Computed values

formula; system; theory; remark; molecular adsorption energy (negative if bound) [eV]
amorphous HfO2 with 6.7 OH per nm²; "tris(methylcyclopentadienyl)yttrium adsorbed on a full inhibitor layer of (dimethylamino)trimethylsilane (bound by SiMe3(NMe2) + H* → SiC3H9* + C2H7N; 2.5 per nm²), less one molecule per cell,, 1.19 nm² cell"; rev-vdW-DF2//r2SCAN+rVV10; "not checked against measurements; one patch of a glass that a learned potential made"; -0.87
bare Ru(0001); "dicobalt hexacarbonyl tert-butylacetylene adsorbed on a full inhibitor layer of (dimethylamino)trimethylsilane (bound by SiMe3(NMe2) → SiC5H14N* + ½ H2; 1.9 per nm²), 1.57 nm² cell"; optB88-vdW//r2SCAN+rVV10; "not checked against measurements; it binds more strongly between the inhibitors"; -0.82
a-SiO2 with a surface OH coverage of 4.1 per nm²; "(cyclopentadienyl)tris(dimethylamido)hafnium adsorbed on a full inhibitor layer of CF3COOH (bound by CF3COOH + OH* → C2O2F3* + H2O; 3.4 per nm²), less one molecule per cell,, in-plane cell area 1.45 nm²"; ωB97M-V//r2SCAN+rVV10; "not checked against measurements; one patch of a glass that a learned potential made; the slab has a lower form"; -0.89
bare Cu(111); "bis(diethylamino)silane adsorbed on a full inhibitor layer of butanethiol (bound by BuSH → C4H9S* + ½ H2; 6.1 per nm²), less one molecule per cell,, 1.48 nm² cell"; r2SCAN+rVV10; not checked against measurements; -0.67
bare TiN(100) surface; "tricarbonyl(trimethylenemethane)ruthenium adsorbed on a full inhibitor layer of dichlorodimethylsilane (bound by SiMe2Cl2 → SiC2H6Cl* + Cl*; 1.7 per nm²), less one molecule per cell,, in-plane cell area 1.78 nm²"; optB88-vdW//r2SCAN+rVV10; "not checked against measurements; its electronic state is in doubt"; -1.16
W (110), bare; "MoOF4 adsorbed on a full inhibitor layer of butanethiol (bound by BuSH → C4H9S* + ½ H2; 6.1 per nm²), in-plane cell area 1.48 nm²"; rev-vdW-DF2//r2SCAN+rVV10; "not checked against measurements; the adsorbed precursor is ionized, so this holds only at about one per cell"; -1.05